First-principles data

Q: What does r²SCAN+rVV10//rev-vdW-DF2 give for H–N bond scission in NH* to give H* and N* on CsCl-structured RuSi(110) with mixed Ru/Si termination (remark: not checked against measurements)?
A: The reaction energy (each species adsorbed separately) is 0.67 eV.

Task: estimate the rev-vdW-DF2//r²SCAN+rVV10 result for the reaction O-H* + Ru(PhEt)(Et-chd) → O-Ru(Et-chd)(PhEt·H)* (Ru(PhEt)(Et-chd) = (1-ethyl-1,4-cyclohexadiene)(ethylbenzene)ruthenium) on amorphous WO3 with 4.1 OH per nm² (a model of tungsten's native oxide) (1.46 nm² cell) (remark: not checked against measurements; one patch of a glass that a learned potential made; the path runs on past a lower product).
Answer: reaction energy (from the separated reactants to the adsorbed products) -1.00 eV

Task: estimate the r²SCAN+rVV10 result for the reaction RuO4 → RuO3* + O* at a full inhibitor layer of methanethiol (bound by MeSH → CH3S* + ½ H2; 6.3 per nm²), less one molecule per cell, on bare Ru(0001) surface (1.57 nm² of surface per supercell) (remark: not checked against measurements; the inhibitors move aside, over an unknown barrier).
Answer: reaction energy (from the separated reactants to the adsorbed products) -4.94 eV

Q: What does optB88-vdW//r²SCAN+rVV10 give for the reaction N-H* + Ru(EtCp)2 → N-Ru(EtCp)* + EtCpH (Ru(EtCp)2 = bis(ethylcyclopentadienyl)ruthenium) at a full inhibitor layer of butylamine (bound by BuNH2 → C4H11N*; 1.7 per nm²), less one molecule per cell, on amorphous Si3N4 surface with 4.3 NH2 nm⁻² and 4.3 NH nm⁻² (1.16 nm² of surface per supercell) (remark: not checked against measurements; its edge-sharing tetrahedra may be unusually reactive; one patch of a glass that a learned potential made; the separated products may be too high; the slab has a lower form)?
A: The reaction energy (from the separated reactants to the separated products) is 1.21 eV.

Task: estimate the optB88-vdW//rev-vdW-DF2 result for the reaction Mo(N(CH3)2)2* + O* → Mo(CH3NCH2)(N(CH3)2)* + OH* on Mo(110) (remark: this method puts whole depositions too far uphill).
Answer: reaction energy (each species adsorbed separately) 0.48 eV

Q: What does optB88-vdW//rev-vdW-DF2 give for the reaction cyclo[CH(O)CHCH2CHCHCH]* → cyclo[CH(O)CHCHCHCHCH]* + H* on Ir(111) (remark: not checked against measurements)?
A: The reaction energy (each species adsorbed separately) is -0.23 eV.

Task: estimate the r²SCAN+rVV10//rev-vdW-DF2 result for the dissociation of adsorbed cyclo[C(CH2CH3)(SiCl3)CHCHCHCH] into adsorbed EtCp and SiCl3 on the Ni-terminated δ-Ni2Si(100) surface (lattice parameters b < a < c) (remark: not checked against measurements).
Answer: reaction energy (each species adsorbed separately) -1.31 eV

Q: What does r²SCAN+rVV10//rev-vdW-DF2 give for CH3NH* → CH2NH* + H* on Co(0001) (remark: not checked against measurements)?
A: The reaction energy (each species adsorbed separately) is -0.15 eV.

Q: What does rev-vdW-DF2//r²SCAN+rVV10 give for the etch step *HfF5 + *O + HF(g) + H2O(g) → *HfF5-F + *O-H + H2O(g) (HF splitting its H-F bond over HfF5 and O, with H2O as the proton's relay) on fluorinated (-111)-oriented slab of monoclinic HfO2 with 18.3 × 10¹⁴ fluorine atoms per cm² (periodic surface cell, 1.31 nm² in area) (remark: not checked against measurements; other bonds change too; the product isn't quite the equation's; the surface is metastable, as it has a lower form)?
A: The reaction energy (from the separated reactants to the separated products) is 0.30 eV, the reaction energy (from the separated reactants to the adsorbed products, before desorption) is -0.40 eV and the desorption energy of the gaseous product is 0.70 eV.

Q: What does RPBE//rev-vdW-DF2 give for the reaction ZrCl4* + Si* → ZrCl3* + SiCl* on Si-terminated ZrSi2(021) (axes c < a < b) (remark: this method puts whole depositions too far uphill)?
A: The reaction energy (each species adsorbed separately) is -0.59 eV.

Q: What does r²SCAN+rVV10//rev-vdW-DF2 give for the reaction TiCpCl2* → TiCl2* + (Cp)* on Al-terminated Al3Ti(110) (remark: this method puts whole depositions too far uphill; may include the slab's own magnetism)?
A: The reaction energy (each species adsorbed separately) is 0.93 eV.

Q: What does r²SCAN+rVV10 give for the reaction [C4H12NSi]* + Mo(PhEt)2 → [C4H12NSi]Mo(PhEt)* + PhEt (Mo(PhEt)2 = bis(ethylbenzene)molybdenum) at a full inhibitor layer of bis(dimethylamino)dimethylsilane (bound by SiMe2(NMe2)2 + H* → SiC4H12N* + C2H7N; 1.8 per nm²), less one molecule per cell, on OH-terminated amorphous Al2O3 (7.2 OH nm⁻²) (1.11 nm² of surface per supercell) (remark: not checked against measurements; one patch of a glass that a learned potential made; the slab has a lower form)?
A: The reaction energy (from the separated reactants to the separated products) is 1.68 eV.

Task: estimate the rev-vdW-DF2 result for the reaction SiBr2* → SiBr* + Br* on Si-terminated C54-TiSi2(111) (remark: not checked against measurements).
Answer: reaction energy (each species adsorbed separately) -0.01 eV

Task: estimate the RPBE//rev-vdW-DF2 result for the bond scission of adsorbed CHCHCHCCH that gives CHCHCH* and CHC* on the Al-terminated (100) surface of RuAl (remark: not checked against measurements).
Answer: reaction energy (each species adsorbed separately) 0.44 eV

Q: What does r²SCAN+rVV10//rev-vdW-DF2 give for cyclo[CH2CHCHCHCH2CHCHCH]* → cyclo[CH2CHCHCHCHCHCHCH]* + H* on Al-terminated θ-CuAl2(001) (remark: not checked against measurements)?
A: The reaction energy (each species adsorbed separately) is 0.56 eV.

Q: What does r²SCAN+rVV10//rev-vdW-DF2 give for the step TaF5* + Si* → TaF4* + SiF* on TaSi2(10-12) with Si termination (remark: this method puts whole depositions too far uphill)?
A: The reaction energy (each species adsorbed separately) is -0.69 eV.

Task: estimate the rev-vdW-DF2 result for the reaction Zn(hfac)* → Zn* + hfac* on Rh(111) (hfac: hexafluoroacetylacetonate) (remark: this method puts whole depositions too far uphill).
Answer: reaction energy (each species adsorbed separately) 0.06 eV

Task: estimate the optB88-vdW//r²SCAN+rVV10 result for the reaction C6H11* + H2 → C6H12 + H* at a full inhibitor layer of 3-hexyne (bound by hexyne + H* → C6H11*; 2.8 per nm²) on Cu2O(100) with 5.6 bridging OH per 100 Å² (model for the native oxide on copper) (1.43 nm² of surface per supercell) (remark: r2SCAN+rVV10 missed its lab check on layers' densities and losses; the gaseous product is hardly bound there).
Answer: reaction energy (from the separated reactants to the adsorbed products) 0.97 eV

Q: What does r²SCAN+rVV10//rev-vdW-DF2 give for the conversion of adsorbed Al(CH3)2Cl and adsorbed TaBr5 into adsorbed Al(CH3)2BrCl and adsorbed TaBr4 on Al-terminated Al3Ta(110) (remark: this method puts whole depositions too far uphill)?
A: The reaction energy (each species adsorbed separately) is -0.62 eV.

Q: What does rev-vdW-DF2 give for the bond-breaking step that turns adsorbed BBB into adsorbed B2 plus boron adatom on Co/Si-terminated CoSi(100) (remark: not checked against measurements; the surface itself rearranges; an adsorbed atom has sunk below the surface)?
A: The reaction energy (each species adsorbed separately) is 0.31 eV.

Q: What does rev-vdW-DF2 give for the elementary step Me-amd_ads + CH3CH2OH_ads → HMe-amd_ads + CH3CH2O_ads on the (111) facet of Ni (HMe-amd: N,N'-dimethylacetamidine, Me-amd: N,N'-dimethylacetamidinate) (remark: not checked against measurements)?
A: The reaction energy (each species adsorbed separately) is -0.35 eV.

Q: What does optB88-vdW//r²SCAN+rVV10 give for the reaction O-[C3H9Si]* + Zr(NMe2)4 → O-Zr(NMe2)3* + [C3H9Si]NMe2 (Zr(NMe2)4 = tetrakis(dimethylamido)zirconium) at a full inhibitor layer of (dimethylamino)trimethylsilane (bound by SiMe3(NMe2) + H* → SiC3H9* + C2H7N; 3.0 per nm²), less one molecule per cell, on hydroxylated m-ZrO2(-111) with 4.5 bridging OH/nm² (1.33 nm² of surface per supercell) (remark: not checked against measurements)?
A: The reaction energy (from the separated reactants to the adsorbed products) is -0.39 eV and the reaction energy (from the separated reactants to the separated products) is -0.44 eV.

Q: What does rev-vdW-DF2 give for the reaction chain-C6* → 2 CCC* on Al/Rh-terminated RhAl(110) (chain-C6: a chain of bare carbon atoms) (remark: not checked against measurements)?
A: The reaction energy (each species adsorbed separately) is 1.55 eV.

Q: What does rev-vdW-DF2//r²SCAN+rVV10 give for the etch step *WCl3 + *Cl → WCl4(g) (the W is an adatom, and takes Cl from the terrace) on W(110) with 0.9 Cl/nm² on the terrace (periodic surface cell, 1.13 nm² in area) (remark: not checked against measurements; a structure isn't fully relaxed; its electronic state is in doubt)?
A: The reaction energy (to the adsorbed product in its lowest form found) is 0.55 eV.

Q: What does optB88-vdW//rev-vdW-DF2 give for the reaction Mo((CH3)3CN)2(CH3NCH2)(N(CH3)2)* → Mo((CH3)3CN)2(N(CH3)2)* + CH3NCH2* on Mo/N-terminated β-Mo2N(001) (remark: this method puts whole depositions too far uphill; the program warned about an electronic state)?
A: The reaction energy (each species adsorbed separately) is -0.60 eV.

Q: What does RPBE//rev-vdW-DF2 give for the bond-breaking step that turns adsorbed CH3CH2NHCH3 into adsorbed CH3NHCH2CH2 plus hydrogen adatom on Ni/Si-terminated NiSi(111) (remark: not checked against measurements)?
A: The reaction energy (each species adsorbed separately) is -0.27 eV.

Q: What does optB88-vdW//rev-vdW-DF2 give for the bond-breaking step that turns adsorbed AlH(CH3)2 into adsorbed Al(CH3)2 plus hydrogen adatom on Al/Sc-terminated Al3Sc(111) (remark: this method puts whole depositions too far uphill)?
A: The reaction energy (each species adsorbed separately) is -0.31 eV.

Task: estimate the optB88-vdW//r²SCAN+rVV10 result for the reaction MoCp2H2 → MoH2(C5H5)* + C5H5* (MoCp2H2 = bis(cyclopentadienyl)dihydridomolybdenum) on bare TiN(100) (1.16 nm² cell) (remark: not checked against measurements).
Answer: reaction energy (from the separated reactants to the adsorbed products) -2.20 eV

Task: estimate the HSE06-D3(BJ)//r²SCAN+rVV10 with a ωB97M-V cluster correction result for the etch step (*O)3Si(OH) + HF(g) → (*O)2SiF(OH) + *OH (HF breaking the Si-O back bond) on amorphous SiO2 surface with 1.4 free OH/nm² (initial coordination shell of the reacting Si: 4 O at 1.62, 1.64, 1.64 and 1.66 Å, scissile bond 1.64 Å, supercell area 1.45 nm²) (remark: not checked against measurements; one patch of a glass that a learned potential made; one site of one small amorphous model; the surface is metastable, as it has a lower form).
Answer: reaction energy (from the separated reactants to the product) -0.04 eV

Q: What does rev-vdW-DF2 give for the elementary step SiHI* → SiH* + I* on the Si-terminated (011) surface of PtSi (axes b < a < c) (remark: not checked against measurements)?
A: The reaction energy (each species adsorbed separately) is -0.41 eV.

Q: What does RPBE//rev-vdW-DF2 give for Si2H6(a) + Cl(a) → SiH3SiH2(a) + HCl(a) on tetragonal MoSi2(112) (Si-terminated) (remark: not checked against measurements)?
A: The reaction energy (each species adsorbed separately) is 0.57 eV.

Task: estimate the RPBE//rev-vdW-DF2 result for the reaction Ni(CH3CH(CH2)NC(CH3)NCH(CH3)CH3)(iPr-amd)* → Ni(iPr-amd)* + CH3CH(CH2)NC(CH3)NCH(CH3)CH3* on Al/Ni-terminated NiAl(110) (iPr-amd: N,N'-diisopropylacetamidinate) (remark: this method puts whole depositions too far uphill).
Answer: reaction energy (each species adsorbed separately) -1.05 eV